We ran ωB97M-V/C-PCM//B3LYP-D4 on aqueous-phase silicon–nitrogen bond hydrolysis assisted by HF in silicon nitride modeled as the Si(NHSiH<sub>3</sub>)<sub>2</sub>(OH)-NHSiH<sub>3</sub> cluster (3 further explicit waters, etchant at 1 mol/L, associative path) (remark: this method missed its lab check) and found that its relative Gibbs energy of the pre-reactive complex (25 °C, separated reactants as zero) is 26.7 kJ/mol, its G(TS1) − G(separated reactants) for Si–O formation at 25 °C is 66.3 kJ/mol, its G<sub>rel</sub> of the intermediate (adduct, 25 °C, separated reactants as reference) is 56.9 kJ/mol and its Gibbs free energy of the product complex relative to the separated reactants at 25 °C is -16.7 kJ/mol.
We ran DLPNO-CCSD(T)/CBS//B3LYP-D4 plus ωB97M-V/SMD solvation on F⁻-induced Si–N bond scission in the SiCN model cluster Si(OH)<sub>3</sub>-N(CH<sub>3</sub>)<sub>2</sub> in water (3 further explicit waters, etchant at 1 mol/L, associative path) (remark: this method missed its lab check) and found that its relative Gibbs energy of the pre-reactive complex (25 °C, separated reactants as zero) is 20.2 kJ/mol, its G(TS1) − G(separated reactants) for Si–F formation at 25 °C is 51.6 kJ/mol, its G<sub>rel</sub> of the intermediate (adduct, 25 °C, separated reactants as reference) is 2.1 kJ/mol, its Gibbs energy at 25 °C of the second transition state, where the silicon–nitrogen bond breaks, referenced to infinitely separated reactants is 5.0 kJ/mol and its Gibbs free energy of the product complex relative to the separated reactants at 25 °C is -16.2 kJ/mol.
We ran LC-ωPBE-D3(BJ)/SMD//B3LYP-D4 on water attack on SiH<sub>2</sub>(SiH<sub>3</sub>)-H (a cluster analogue of silicon) with Si–H bond rupture in aqueous media (3 further explicit waters, in pure water, direct path with no adduct) (remark: this method missed its lab check) and found that its relative Gibbs energy of the pre-reactive complex (25 °C, separated reactants as zero) is 18.7 kJ/mol, its free energy barrier measured from the isolated reactants at 25 °C for forming Si–O and breaking Si–H with 4 H transfers is 127.1 kJ/mol and its Gibbs free energy of the product complex relative to the separated reactants at 25 °C is -30.6 kJ/mol.
When the aqueous cleavage of the Ti-O bond of Ti(OH)3-OTi(OH)3 (a cluster model of TiO2) by NH3 (3 further explicit waters, etchant at 1 mol/L, a path on which the metal first binds the new group) is calculated with LC-ωPBE-D3(BJ)/SMD//B3LYP-D4 (remark: this method missed its lab check; includes the metal's uptake of water; the metal may hold too few waters; forms with a further bridge, which can be much lower, were left out), the relative Gibbs energy of the pre-reactive complex (25 °C, separated reactants as zero) is -12.8 kJ/mol, the G(TS1) − G(separated reactants) for Ti–N formation at 25 °C is 35.5 kJ/mol, the free energy of intermediate 1 (bond not yet cleaved, new ligand other than water bound to the metal) at 25 °C with respect to the separated reactants is -2.1 kJ/mol, the ΔG‡(TS2, H transfer) measured from the separated reactants at 25 °C is 39.0 kJ/mol, the Gibbs free energy change at 25 °C from the separated reactants to the second intermediate, with the bond intact and a new non-water ligand on the metal center is 22.2 kJ/mol and the free energy of the third transition state (Ti-O bond breaking) with respect to the isolated reactants at 25 °C is 46.7 kJ/mol.
We ran LC-ωPBE-D3(BJ)/SMD//B3LYP-D4 on the Ti-O bond-breaking step in wet etching of TiO<sub>2</sub> (modeled by the TiF<sub>3</sub>-OTi(OH)<sub>3</sub> cluster) by liquid water (3 further explicit waters, in pure water, hydrolysis) (remark: this method missed its lab check; includes the metal's uptake of water; the metal may hold too few waters; forms with a further bridge, which can be much lower, were left out) and found that its relative Gibbs energy of the pre-reactive complex (25 °C, separated reactants as zero) is -31.9 kJ/mol, its G(TS) − ΣG(isolated reactants) for Ti–O bond cleavage at 25 °C is 20.5 kJ/mol and its Gibbs free energy of the product complex relative to the separated reactants at 25 °C is 9.4 kJ/mol.
When rupture of the Si–O bond of Si(OSiH<sub>3</sub>)<sub>2</sub>(OH)-OSiH<sub>3</sub> (a molecular model of SiO<sub>2</sub>) by H<sub>2</sub>PO<sub>4</sub>⁻-assisted water attack in aqueous medium (3 further explicit waters, etchant at 1 mol/L, associative path) is calculated with ωB97M-V/C-PCM//B3LYP-D4 (remark: this method missed its lab check), the relative Gibbs energy of the pre-reactive complex (25 °C, separated reactants as zero) is 13.7 kJ/mol, the G(TS1) − G(separated reactants) for Si–O formation at 25 °C is 54.1 kJ/mol, the relative Gibbs energy of intermediate 1 (adduct, 25 °C, separated reactants = 0) is 54.6 kJ/mol, the ΔG‡(TS2, H transfer) measured from the separated reactants at 25 °C is 52.8 kJ/mol, the Gibbs energy ΔG of the 2nd intermediate (addition complex) relative to the infinitely separated reactants at 25 °C is 42.6 kJ/mol and the G(INT3, adduct) − G(separated reactants) at 25 °C is 54.8 kJ/mol.
When the aqueous Si(OH)<sub>2</sub>F-OSiH<sub>3</sub> + OH⁻ reaction (Si–O cleavage, SiO<sub>2</sub> cluster model) (1 further explicit water, etchant at 1 mol/L, associative path) is calculated with PBE0-D3(BJ)/SMD//B3LYP-D4 (remark: this method missed its lab check; with so few waters the separated reactants lie too high, so the etchant seems too reactive), the relative Gibbs energy of the pre-reactive complex (25 °C, separated reactants as zero) is -45.4 kJ/mol, the Gibbs free energy difference ΔG at 25 °C of transition state 1 (Si-O formation accompanied by H transfer) with respect to the sum of the isolated reactants is 6.9 kJ/mol, the G<sub>rel</sub> of the intermediate (adduct, 25 °C, separated reactants as reference) is -48.6 kJ/mol, the Gibbs energy at 25 °C of the second transition state, where the silicon–oxygen bond breaks, referenced to infinitely separated reactants is -17.3 kJ/mol and the Gibbs free energy of the product complex relative to the separated reactants at 25 °C is -46.7 kJ/mol.
When water-induced Ge–H bond scission in the GeH(GeH<sub>3</sub>)<sub>2</sub>–H cluster model of Ge in aqueous media (no further explicit waters, etchant at 1 mol/L, direct path with no adduct) is calculated with LC-ωPBE-D3(BJ)/SMD//B3LYP-D4 (remark: this method missed its lab check), the relative Gibbs energy of the pre-reactive complex (25 °C, separated reactants as zero) is 11.4 kJ/mol, the free energy barrier measured from the isolated reactants at 25 °C for forming Ge–O and breaking Ge–H with H transfer is 222.2 kJ/mol and the Gibbs free energy of the product complex relative to the separated reactants at 25 °C is 23.0 kJ/mol.